When an O atom (bonded to 2 In and 1 Ga; to 4 In without the defect; 3.55 Å from the defect) at interstitial H (charge -1; as a hydroxyl; nearest metals In at 2.4 Å, In at 2.5 Å, In at 2.5 Å, In at 2.6 Å and Ga at 3.0 Å) in amorphous In-Ga-O with In:Ga = 2:1 is calculated with r2SCAN (remark: such values missed their lab check; a learned potential made the glass; metals trap two of the electrons, and in HSE06 such forms are almost never as stable as charge +1; includes a lasting rearrangement of the glass), the nuclear quadrupole coupling constant C_Q of ¹⁷O is 4.39 MHz and the ηQ is 0.09.
When breaking of the Si-O bond of Si(OH)3-OH by the OH⁻ anion in aqueous medium (2 added explicit waters, c(etchant) = 1 mol/L, along the associative path) is calculated with PBE0-D3(BJ)/SMD//B3LYP-D4 (remark: this method missed its lab check), the Gibbs free energy barrier at 25 °C (largest rise from the reactants or any preceding minimum) is 50.8 kJ mol⁻¹ and the log10 of the pseudo-first-order Eyring rate constant per bond in s⁻¹ at 25 °C and 1 mol/L etchant is 3.9.